Within GGA-PBEsol, PbPt2Ti2Si (R3m, No. 160) (remark: doubtful) is found to have a one-third of the trace of the high-frequency dielectric tensor of 21.53 and a n_avg (long-wavelength limit, mean over directions) of 4.640.